DFT results

Compound  Symmetry  Theory  Magnetic moment [μB per atom]
hexagonal Ta₃VO₆  P6₃/mcm, #193  PBE  0.21
Tl2TiF6  Fm-3m  r²SCAN+rVV10  0.00